Simulation summary

Crystal  Space group  Case  Theory  Result
(110)-oriented La<sub>2</sub>Fe<sub>2</sub>O<sub>7</sub> surface  Fd-3m, No. 227  a half-occupied layer of O termination above a half-occupied layer of LaFe, a half-occupied layer of O and LaFeO<sub>3</sub>  r2SCAN meta-GGA  O surface-atom displacement along the outward normal, referenced to the slab center -0.18 Å
(10-10)-oriented Zr<sub>10</sub>Al<sub>6</sub>O surface  P-31m, No. 162  2 Al termination above 2 Zr  r2SCAN meta-GGA  scalar surface stress ½ Tr f (positive if tensile) 2.6 N/m